At the DFT-r2SCAN level, a Ga atom (bonded to 5 O at 1.83 to 2.18 Å) in Ga-Zn-O in the amorphous phase (Ga:Zn at. ratio 5:1) (quenched sample no. 4, free of defects) (remark: such values missed their lab check; a learned potential made the glass) shows a ⁷¹Ga QCC (C_Q) of -10.7 MHz and a quadrupole asymmetry parameter η of 0.87.

According to HSE06 on r²SCAN geometries, a Ga atom (bonded to 5 O; 2.70 Å from the defect) at interstitial H (charge +1; as a hydroxyl; nearest metals Ga at 2.4 Å, Ga at 2.4 Å, Ga at 2.5 Å, Ga at 2.5 Å and Ga at 2.6 Å) in non-crystalline Ga2O3 (remark: such values missed their lab check; a learned potential made the glass) has a ⁷¹Ga QCC (C_Q) of -7.1 MHz.

According to HSE06 on r²SCAN geometries, a Ga atom (bonded to 5 O; 3.70 Å from the defect) at interstitial H (charge -1; as a hydroxyl; nearest metals In at 2.1 Å, In at 2.4 Å, In at 2.4 Å, In at 2.7 Å and In at 2.8 Å) in In-Ga-O in the amorphous phase (In:Ga at. ratio 2:1) (remark: such values missed their lab check; a learned potential made the glass; the structure isn't a minimum in HSE06; it may ionize in a larger cell; metals trap two of the electrons, and in HSE06 such forms are almost never as stable as charge +1) has a ⁷¹Ga QCC (C_Q) of -27.6 MHz.

At the DFT-r2SCAN level, a Ga atom (bonded to 4 O; to 5 O without the defect; 2.42 Å from the defect) at an O vacancy (charge 0; the missing O was bonded to 2 Ga and 1 Zn; nearest metals Zn at 1.6 Å, Ga at 1.7 Å, Ga at 2.4 Å, Ga at 3.1 Å and Ga at 3.2 Å) in Ga-Zn-O in the amorphous phase (Ga:Zn at. ratio 2:1) (remark: such values missed their lab check; a learned potential made the glass) shows a ⁷¹Ga QCC (C_Q) of 6.4 MHz and a quadrupole asymmetry parameter η of 0.78.

At the DFT-r2SCAN level, a Ga atom (bonded to 4 O; 3.48 Å from the defect) (the lower in coupling of 2 such) at an O vacancy (charge +2; the missing O was bonded to 3 Ga; nearest metals Ga at 2.4 Å, Ga at 2.7 Å, Ga at 2.9 Å, Ga at 3.3 Å and Ga at 3.5 Å) in amorphous In-Ga-Zn oxide (In:Ga:Zn = 1:4:1) (remark: such values missed their lab check; a learned potential made the glass) shows a ⁷¹Ga QCC (C_Q) of 19.3 MHz and a quadrupole asymmetry parameter η of 0.48.

At the DFT-r2SCAN level, a Ga atom (with a share of the trapped electrons; neighbours O at 1.82, 1.88 and 1.94 Å; nearest metal Zn at 2.45 Å; 1.28 Å from the defect) at an O vacancy (charge 0; the missing O was bonded to 1 In, 1 Ga and 2 Zn; nearest metals Ga at 1.3 Å, Zn at 1.8 Å, Zn at 1.9 Å, In at 2.4 Å and In at 3.3 Å) in a-InGaZnO (In:Ga:Zn = 2:3:1) (remark: such values missed their lab check; a learned potential made the glass) shows a ⁷¹Ga QCC (C_Q) of 20.6 MHz and a quadrupole asymmetry parameter η of 0.46.

At the DFT-r2SCAN level, a Ga atom (bonded to 4 O; 3.95 Å from the defect) at an O vacancy (charge 0; the missing O was bonded to 1 In and 2 Ga; nearest metals Ga at 1.3 Å, Ga at 1.4 Å, In at 2.6 Å, Ga at 3.3 Å and In at 3.7 Å) in In-Ga-O in the amorphous phase (In:Ga at. ratio 1:5) (remark: such values missed their lab check; a learned potential made the glass) shows a ⁷¹Ga QCC (C_Q) of 24.8 MHz and a quadrupole asymmetry parameter η of 0.71.

According to HSE06 on r²SCAN geometries, a Ga atom (bonded to 4 O; 3.38 Å from the defect) at an O vacancy (charge 0; the missing O was bonded to 3 Ga; nearest metals Ga at 1.5 Å, Ga at 1.5 Å, Ga at 2.4 Å, Ga at 3.0 Å and Ga at 3.0 Å) in In-Ga-O in the amorphous phase (In:Ga at. ratio 1:2) (remark: such values missed their lab check; a learned potential made the glass) has a ⁷¹Ga QCC (C_Q) of -25.9 MHz.